Calculated properties

PET-MAD-S 1.6 (machine-learned potential) gives a Hf dopant on a Ti site in B19 TiPd [Pmma, orthorhombic] (1/16 substitution) a substitution energy of -0.06 eV.